Computed values

amorphous InGaZnO4 (cooled at 3 K/ps), O atom (bonded to 1 In and 3 Zn; 3.05 Å from the defect) at an O vacancy (charge +2; the missing O was bonded to 2 In and 1 Ga; nearest metals In at 2.5 Å, In at 2.6 Å, Ga at 2.6 Å, Ga at 3.2 Å and Zn at 3.2 Å)
functional: DFT-r2SCAN
remark: such values missed their lab check; a learned potential made the glass
¹⁷O C_Q: 3.58 MHz
asymmetry parameter η of the electric field gradient tensor: 0.16